transition-state theory on optB88-vdW//r²SCAN+rVV10 run on bare W(110), reaction [C5H14NSi]* + Si(OH)(OtBu)3 → OH* + [C5H14NSi]Si(OtBu)3* (Si(OH)(OtBu)3 = tris(tert-butoxy)(hydroxy)silane) at a full inhibitor layer of (dimethylamino)trimethylsilane (bound by SiMe3(NMe2) → SiC5H14N* + ½ H2; 2.0 per nm²), less one molecule per cell,, 1.48 nm² cell, gas at 10 Pa (remark: not checked against measurements; from a constrained structure, not a true saddle; the final products' energy is unknown; with estimated vibrations) finished: common logarithm of the net per-site reaction rate in s⁻¹ at 150 °C, competition from other reactions ignored = -32.4, common logarithm of the net per-site reaction rate in s⁻¹ at 250 °C, competition from other reactions ignored = -24.6, common logarithm of the net per-site reaction rate in s⁻¹ at 350 °C, competition from other reactions ignored = -21.2
r²SCAN+rVV10 run on pristine (100) surface of TiN, reaction Mo(CO)6 → Mo(CO)5* + CO* at a full inhibitor layer of trimethoxy(propyl)silane (bound by Si(nPr)(OMe)3 → SiC5H13O2* + CH3O*; 1.7 per nm²), 1.78 nm² cell (remark: an unconfirmed saddle) finished: atoms-in-molecules (AIM) charge of the reacting Ti atom at the transition state = 1.84 e, atoms-in-molecules (AIM) charge of the reacting Mo atom at the transition state = 1.45 e, atoms-in-molecules (AIM) charge of the reacting C atom at the transition state = 0.80 e
ωB97M-V//r²SCAN+rVV10 run on a-Al2O3 with a surface OH coverage of 7.2 per nm², reaction C6H15OSi* + H2 → C6H16OSi + H* at a full inhibitor layer of butyl(dimethylamino)dimethylsilane (bound by SiMe2(nBu)(NMe2) + H* → SiC6H15* + C2H7N; 2.7 per nm²), 1.11 nm² cell (remark: r2SCAN+rVV10 missed its lab check on layers' densities and losses; one patch of a glass that a learned potential made; the slab has a lower form) finished: E_TS − E_IS, with the adsorbed state as initial state (IS) = 1.99 eV, apparent barrier (transition state vs. separated reactants) = 1.85 eV, reaction energy before product desorption, relative to the separated reactants = 1.76 eV, E(separated products) − E(separated reactants) = 2.32 eV, gaseous product desorption energy = 0.56 eV
rev-vdW-DF2//r²SCAN+rVV10 run on clean Mo(110) surface, reaction [C4H9S]* + Si(OH)(OtBu)3 → OH* + [C4H9S]Si(OtBu)3 (Si(OH)(OtBu)3 = tris(tert-butoxy)(hydroxy)silane) at a full inhibitor layer of butanethiol (bound by BuSH → C4H9S* + ½ H2; 5.9 per nm²), 1.54 nm² cell (remark: not checked against measurements; a surface atom is drawn up, over an unknown barrier; an inhibitor lifts off the surface, over an unknown barrier; from a constrained structure, not a true saddle) finished: apparent barrier (transition state vs. separated reactants) = 8.47 eV, E_TS − E_IS, with the adsorbed state as initial state (IS) = 9.03 eV
RPBE//r²SCAN+rVV10 run on bare C54-TiSi2(001), reaction Hf(MeCp)2Me(OMe) → Hf(MeCp)2(OMe)* + Me* (Hf(MeCp)2Me(OMe) = methoxo(methyl)bis(methylcyclopentadienyl)hafnium), 1.57 nm² cell (remark: r2SCAN+rVV10 missed its lab check on barriers; the saddle may be that of another motion; the slab has a lower form) finished: apparent barrier (transition state vs. separated reactants) = 1.10 eV
transition-state theory on optB88-vdW//r²SCAN+rVV10 run on amorphous WO3 with 4.1 OH per nm² (a model of tungsten's native oxide), reaction O-H* + HfCl4 → O-HfCl3* + HCl at a full inhibitor layer of trimethoxy(propyl)silane (bound by Si(nPr)(OMe)3 + H* → SiC5H13O2* + CH4O; 2.0 per nm²), less one molecule per cell,, 1.46 nm² cell, gas at 10 Pa (remark: not checked against measurements; an unconfirmed saddle; one patch of a glass that a learned potential made; other bonds change too; with estimated vibrations) finished: decadic logarithm of the reverse reaction rate constant, k in s⁻¹, at 250 °C = 7.4
rev-vdW-DF2//r²SCAN+rVV10 run on clean Cu(111) surface, reaction HfI4 → HfI3* + I* at a full inhibitor layer of butylphosphonic acid (bound by BuPO3H2 → PC4H10O3* + ½ H2; 5.4 per nm²), less one molecule per cell,, 1.48 nm² cell (remark: not checked against measurements; a lower path may exist; from a constrained structure, not a true saddle; the inhibitors move aside, over an unknown barrier; the reference layer relaxed to a lower form; the top may be a constrained point on the way into the layer) finished: apparent barrier (transition state vs. separated reactants) = 2.17 eV, change in transition-state energy on inhibition, inhibited minus uninhibited, most favourable site on each surface = 4.14 eV
r²SCAN+rVV10 run on Cu2O(100) with 5.6 bridging OH per nm² (a model of copper's native oxide), carrying the product of Mo(cht)(CO)3 → Mo(cht)(CO)2* + CO, H2 adsorbed, 1.43 nm² cell (remark: the reference surface relaxed to a lower form) finished: change in the surface-normal dipole moment per cell on adsorption, positive if its positive end is on the vacuum side = 0.00 e Å, ZPE correction to the adsorption energy = 0.05 eV, adsorption entropy from harmonic vibrational frequencies at 250 °C and 1 bar = -69 J/(mol K)
transition-state theory on optB88-vdW//r²SCAN+rVV10 run on amorphous Si3N4 with 4.3 NH2 and 4.3 NH per nm², reaction N-H* + HfCl4 → N-HfCl3* + HCl at a full inhibitor layer of pinacolborane (bound by HBpin + H* → BC6H12O2* + H2; 1.7 per nm²), less one molecule per cell,, 1.16 nm² cell, gas at 10 Pa (remark: not checked against measurements; its edge-sharing tetrahedra may be unusually reactive; one patch of a glass that a learned potential made; the slab has a lower form; with estimated vibrations) finished: common logarithm of the net per-site reaction rate in s⁻¹ at 150 °C, competition from other reactions ignored = 1.8, common logarithm of the net per-site reaction rate in s⁻¹ at 250 °C, competition from other reactions ignored = 4.0, common logarithm of the net per-site reaction rate in s⁻¹ at 350 °C, competition from other reactions ignored = 4.1
transition-state theory on optB88-vdW//r²SCAN+rVV10 run on bare cubic TaN(100), distorted, reaction Hf(NMe2)4 → C8H23HfN4* + H* (by C-H scission, on the surface's metal atoms; Hf(NMe2)4 = tetrakis(dimethylamido)hafnium) at a full inhibitor layer of ethanol (bound by EtOH → C2H5O* + ½ H2; 7.8 per nm²), 1.54 nm² cell, gas at 10 Pa (remark: not checked against measurements; from a constrained structure, not a true saddle; its electronic state is in doubt; the ideal slab's distortion is peculiar to this cell; with estimated vibrations) finished: log10 of the surface reaction rate constant relative to the adsorbed state, k in s⁻¹, T = 250 °C = -41.6
transition-state theory on ωB97M-V//r²SCAN+rVV10 run on amorphous SiO2 with 4.1 OH per nm², reaction O-H* + LaCp3 → O-La(C5H5)2* + CpH (LaCp3 = tris(cyclopentadienyl)lanthanum) at a full inhibitor layer of (dimethylamino)trimethylsilane (bound by SiMe3(NMe2) + H* → SiC3H9* + C2H7N; 2.8 per nm²), 1.45 nm² cell, gas at 10 Pa (remark: not checked against measurements; a spectator ligand has slipped on or left its metal; one patch of a glass that a learned potential made; the slab has a lower form; with estimated vibrations) finished: log10 of the surface reaction rate constant relative to the adsorbed state, k in s⁻¹, T = 250 °C = -17.2
HSE06-D3(BJ)//r²SCAN+rVV10 run on GaN(0001) with 75% of the surface Ga atoms bearing OH and 25% bearing H2O, reaction O-H* + Hf(NMe2)4 → O-Hf(NMe2)3* + HNMe2 (with further changes of bonds; Hf(NMe2)4 = tetrakis(dimethylamido)hafnium), 1.05 nm² cell (remark: not checked against measurements; the polar slab has an unscreened field; the slab has a lower form) finished: annealed-surface reaction energy, separated reactants to separated products = -4.27 eV
transition-state theory on rev-vdW-DF2//r²SCAN+rVV10 run on Si0.5Ge0.5(100)-(2×1), with one H on each dimer atom, reaction Ge-H* + MoOCl4 → Ge-MoOCl3* + HCl, 1.22 nm² cell, gas at 10 Pa (remark: not checked against measurements; one random arrangement of the alloy; with estimated vibrations) finished: Arrhenius-form activation energy for release of the gaseous product from the surface at 250 °C = 0.10 eV, log10 of the rate coefficient for desorption of the gaseous product in s⁻¹ at 250 °C = 12.9
r²SCAN+rVV10 run on clean Ir(111) surface, reaction Ru(EtCp)2 → Ru(EtCp)* + EtCp* (Ru(EtCp)2 = bis(ethylcyclopentadienyl)ruthenium) at a full inhibitor layer of aniline (bound by aniline → aniline*; 1.3 per nm²), less one molecule per cell,, 1.59 nm² cell (remark: not checked against measurements; from a constrained structure, not a true saddle) finished: apparent barrier (transition state vs. separated reactants) = -2.20 eV, change in transition-state energy on inhibition, inhibited minus uninhibited, most favourable site on each surface = 0.21 eV
transition-state theory on ωB97M-V//r²SCAN+rVV10 run on a-HfO2 with a surface OH coverage of 6.7 per nm², reaction O-H* + Hf(NMe2)4 → O-Hf(NMe2)3* + HNMe2 (Hf(NMe2)4 = tetrakis(dimethylamido)hafnium) at a full inhibitor layer of isopropanol (bound by iPrOH + OH* → C3H7O* + H2O; 5.0 per nm²), less one molecule per cell,, 1.19 nm² cell, gas at 10 Pa (remark: not checked against measurements; one patch of a glass that a learned potential made; with estimated vibrations) finished: common logarithm of the net per-site reaction rate in s⁻¹ at 150 °C, competition from other reactions ignored = -24.8, common logarithm of the net per-site reaction rate in s⁻¹ at 250 °C, competition from other reactions ignored = -21.1, common logarithm of the net per-site reaction rate in s⁻¹ at 350 °C, competition from other reactions ignored = -18.6
transition-state theory on optB88-vdW//r²SCAN+rVV10 run on clean Ru(0001) surface, reaction [C4H9S]* + SiH2(NEt2)2 → NEt2* + [C4H9S]SiH2(NEt2) (SiH2(NEt2)2 = bis(diethylamino)silane) at a full inhibitor layer of butanethiol (bound by BuSH → C4H9S* + ½ H2; 5.7 per nm²), 1.57 nm² cell, gas at 10 Pa (remark: not checked against measurements; from a constrained structure, not a true saddle; with estimated vibrations) finished: log10 of the surface reaction rate constant relative to the adsorbed state, k in s⁻¹, T = 250 °C = -60.2
rev-vdW-DF2//r²SCAN+rVV10 run on H-passivated Si(110) with a single H bonded to every outermost Si atom, reaction Si-H* + HfCl4 → Si-Cl* + HfHCl3, 1.25 nm² cell (remark: r2SCAN+rVV10 missed its lab check on barriers) finished: E_TS − E_IS, with the adsorbed state as initial state (IS) = 1.33 eV, apparent barrier (transition state vs. separated reactants) = 0.97 eV
transition-state theory on rev-vdW-DF2//r²SCAN+rVV10 run on (0001) facet of wurtzite-type ZnO bearing 5.6 bridging hydroxyl (OH) groups per square nanometer, reaction MoO2Cl2 → MoO2Cl* + Cl* at a full inhibitor layer of (dimethylamino)trimethylsilane (bound by SiMe3(NMe2) + H* → SiC3H9* + C2H7N; 2.8 per nm²), 1.44 nm² cell, gas at 10 Pa (remark: not checked against measurements; a product has no bond to the surface, and might desorb; a surface atom is drawn up, over an unknown barrier; from a constrained structure, not a true saddle; the polar slab has an unscreened field; the top may be a constrained point on the way into the layer; with estimated vibrations) finished: decadic logarithm of the reverse reaction rate constant, k in s⁻¹, at 400 °C = 4.2
transition-state theory on rev-vdW-DF2//r²SCAN+rVV10 run on clean Pt(111) surface, reaction Hf(NMe2)4 → Hf(NMe2)3* + NMe2* (Hf(NMe2)4 = tetrakis(dimethylamido)hafnium) at a full inhibitor layer of butylphosphonic acid (bound by BuPO3H2 → PC4H10O3* + ½ H2; 4.8 per nm²), less one molecule per cell,, 1.67 nm² cell, gas at 10 Pa (remark: not checked against measurements; a surface atom is drawn up, over an unknown barrier; from a constrained structure, not a true saddle; the final products' energy is unknown; the reference layer relaxed to a lower form; with estimated vibrations) finished: common logarithm of the net per-site reaction rate in s⁻¹ at 150 °C, competition from other reactions ignored = -47.2, common logarithm of the net per-site reaction rate in s⁻¹ at 250 °C, competition from other reactions ignored = -39.6, common logarithm of the net per-site reaction rate in s⁻¹ at 350 °C, competition from other reactions ignored = -34.4
transition-state theory on ωB97M-V//r²SCAN+rVV10 run on hydroxylated monoclinic ZrO2(-111), with 4.5 bridging OH per nm², carrying the product of O-H* + Ru(EtCp)(dmpd) → O-Ru(EtCp)* + Hdmpd, reaction Ru(EtCp)* + H2 → RuH* + EtCpH, 1.33 nm² cell, gas at 10 Pa (remark: not checked against measurements; a barrierless path may exist; from a constrained structure, not a true saddle; includes a rearrangement of the surface; with estimated vibrations) finished: log10 of the surface reaction rate constant relative to the adsorbed state, k in s⁻¹, T = 250 °C = 9.6
r²SCAN+rVV10 run on amorphous TiO2 with 4.1 OH/nm², functionalized by O-H* + MoO2Br2 → O-MoO2Br* + HBr, reaction MoO2Br* + H2 → MoHOBr(OH)*, 1.46 nm² cell (remark: not checked against measurements; one patch of a glass that a learned potential made; the precursor's own reaction is doubtful) finished: E_TS − E_IS, with the adsorbed state as initial state (IS) = 1.49 eV, apparent barrier (transition state vs. separated reactants) = 1.40 eV, reaction energy before product desorption, relative to the separated reactants = -0.08 eV
transition-state theory on r²SCAN+rVV10 run on native cobalt oxide, modelled as wurtzite CoO(0001) with 5.7 bridging OH/nm², reaction MoCl5 → MoCl4* + Cl* at a full inhibitor layer of 3-hexyne (bound by hexyne + H* → C6H11*; 2.8 per nm²), less one molecule per cell,, 1.40 nm² cell, gas at 10 Pa (remark: not checked against measurements; with estimated vibrations) finished: Arrhenius parameter E_a for the rate constant from the adsorbed state at 400 °C = 0.34 eV, lg(A/s⁻¹) for the forward reaction of the adsorbed reactant, T = 400 °C = 13.2, log10 of the surface reaction rate constant relative to the adsorbed state, k in s⁻¹, T = 400 °C = 10.7, log10(forward TOF / s⁻¹) at 400 °C, without the back reaction = 4.1
r²SCAN+rVV10 run on H-terminated Ge(100)-(2×1), one H per surface dimer atom, reaction Ge-H* + MoCl5 → Ge-MoCl4* + HCl, 1.28 nm² cell finished: d_TS(H–Cl) of the bond formed in the reaction = 1.56 Å, d_TS(Mo–Ge) of the bond formed in the reaction = 2.79 Å, d_TS(Ge–H) of the bond cleaved in the reaction = 1.92 Å, d_TS(Mo–Cl) of the bond cleaved in the reaction = 2.57 Å, lower bound for the imaginary normal-mode frequency of the first-order saddle point = 331 cm^-1, zero-point energy correction to the transition-state energy relative to the separated reactants = -0.07 eV